DFT results

USrRa2O6 [I4/m, #87] | r2SCAN meta-GGA | density 8.07 g/cm³ | energy above competing phases -48 meV/atom | cohesive energy 6.01 eV/atom
Ir2HfCa [Fm-3m, #225] | DFT (PBE) | density 13.73 g/cm³ | energy above competing phases 110 meV/atom | cohesive energy 6.31 eV/atom | states at Fermi level 0.33 per eV per atom